First-principles data

Formula & Space group & Case & Method & Remark & Workfunction [eV] \\
\hline
YScPd2 & Fm-3m & (110) surface, 4.8 Å film & r²SCAN & - & 3.06 \\
Au9Sn (100) & No. 12 & 9.3 Å film & GGA-PBEsol & doubtful & 5.09 \\
MgYAl (10-10) & No. 194 & 13.1 Å film & HSEsol & - & 3.66 \\
RuPtNi2Al2 & P4mm & (110) surface, 9.9 Å film & r2SCAN+rVV10 & - & 5.01 \\